Crystal	System	Functional	Remark	Transition level above valence band of Si (0/-1) [eV]
near-interface hydrogen interstitial in SiO2/Si(001) model 3	5.6 Å inside a-SiO2 from interface 1, coordinated by 1 O (q = +1) or 1 Si (q = -1)	DFT-r2SCAN	one site in one model; a metastable level in HSE06; a lower state of another sort isn't counted; its depth differs with its charge; the same calculation in HSE06 missed its lab check	0.05